A free-standing 1.78 nm thick (0001) film of Re (P63/mmc) (8 atomic layers) was studied in PBEsol on rescaled r²SCAN geometries (remark: this method missed its lab check on elements' work functions), where its work function Φ equals 5.02 eV.
Within HSE06-D3//r²SCAN+rVV10, MeOH adsorbed on fluorinated anatase TiO2(001), with 4.7 terminal F per nm² (coverage 0.78 per nm², intact) (remark: not checked against measurements; the real surface's reconstruction is left out) is found to have an Ead (negative values indicate attraction to the surface) of -1.04 eV.
Within HISS, antisite Al on the As sublattice in cubic aluminum arsenide (net spin 2 μB at charge 0 and 1 μB at charge -1) (remark: from an extrapolated curve; such barriers missed their lab check, and real ones can be far lower) is found to have a classical barrier for electron capture at charge state 0 (configuration-coordinate diagram) of 0.37 eV and a classical barrier for hole capture at charge state -1 (configuration-coordinate diagram) of 1.16 eV.
Within r2SCAN, Be replacing In next to O replacing P in zinc-blende indium phosphide (F-43m, cubic) (charge +2, Cs symmetry, local vibrational mode: the 5th highest of 8 found about its light atoms) is found to have a harmonic frequency of 365 cm^-1 and a harmonic wavenumber after ¹⁶O → ¹⁸O isotopic substitution of the defect's oxygen of 365 cm^-1.
Within r²SCAN on HSE06 geometries, substitutional S next to substitutional Zn in silicon-I (charge +1, spin 1/2, about Cs symmetry, nucleus: Si with 4 Si at 2.35 to 2.36 Å, 3.81 Å from the atom with the most spin, mean of 2 alike, the lower in isotropic coupling's size of 2 such) (remark: probably depends on the cell's size) is found to have a ∫(ρ↑ − ρ↓) dV over the atom's Voronoi cell of 0.014 electrons.
SiH3Cl* → SiH2Cl* + H* on the Si-terminated Mo3Si(110) surface with 3.7 N(CH3)2/nm² preadsorbed (1.35 nm² cell) was studied in optB88-vdW//rev-vdW-DF2 (remark: the same calculation in rev-vdW-DF2 missed its lab check on clean surfaces' barriers; the layer rearranges into a higher form than its reference, and a lower one may exist; the search may have missed a lower arrangement of the layer), where its ETS − E(separately adsorbed products) equals 0.12 eV, its apparent activation energy relative to the gas-phase reactant equals -0.89 eV and its ETS(covered) − ETS(clean), both relative to the gas phase equals 0.38 eV.
the conversion of aqueous [La(C6H5O2)(H2O)8]²⁺ to [La(C6H4O2)(H2O)7]⁺ and H⁺ accompanied by loss of one H2O (ligand, in any protonation state: catecholate) was studied in ωB97M-V/SMD//B3LYP-D4 with no outer waters and a literature proton hydration energy (remark: this method missed its lab check; the method's mean absolute error on like measurements is 4.1 log units), where its acid ionization constant (pK_a) at 25 °C equals 5.0 and its ΔrG⦵(25 °C) equals 28.7 kJ/mol.
Within r²SCAN+rVV10, polar orthorhombic (Pca21) ZrO2 with In on 6.25% of the cation sites and compensating vacancies on 1.56% of the O sites ((001) film at 0% biaxial strain, one quasi-random Zr30In2O63 cell, uniform polarization reversal through the tetragonal structure) is found to have an average relative displacement of anions and cations on polarization reversal of 0.542 angstrom and an anion effective charge Z_eff averaged over its displacement of -1.97 e.